Computed values

At the PET-OMat-S (machine-learned potential) level, Zn4SnSiGe2N8 (P1) shows a heat of formation of -0.32 eV atom⁻¹. According to r2SCAN+D3(BJ)-ATM, Ti2CN (No. 166) has a heat of formation of -1.57 eV atom⁻¹. At the MACE-MPA-0 (machine-learned potential) level, WZrN2 (No. 174) shows a heat of formation of -0.78 eV atom⁻¹. According to PET-OMat-S (machine-learned potential), AlFe2B2 MAB phase has a heat of formation of -0.38 eV atom⁻¹. At the SevenNet-0 (machine-learned potential) level, ZnMgO2 (No. 141) shows a heat of formation of -2.04 eV atom⁻¹. According to PET-OMAD-S (machine-learned potential), Ta2HfC3 (No. 71) has a heat of formation of -0.84 eV atom⁻¹. At the AM05 level, NiRuGe2 (No. 4) (remark: doubtful: it includes the strain energy of another functional's geometry) shows a heat of formation of -0.34 eV atom⁻¹. According to vdW-DF-C09, Sb3GaSe2S2Te2 (No. 8) has a heat of formation of -0.32 eV atom⁻¹.